First-principles data

When (cyclopentadienyl)tris(dimethylamido)zirconium adsorbed on a full inhibitor layer of butanethiol (bound by BuSH → C4H9S* + ½ H2; 5.6 per nm²) on TiN (100), bare (1.78 nm² cell, gas at 10 Pa) is calculated with transition-state theory on optB88-vdW//r²SCAN+rVV10 (remark: not checked against measurements; the reference layer relaxed to a lower form; with estimated vibrations), the log10 of the equilibrium site occupancy (fraction of sites) by the intact molecule at 250 °C, neglecting reactions is -8.6.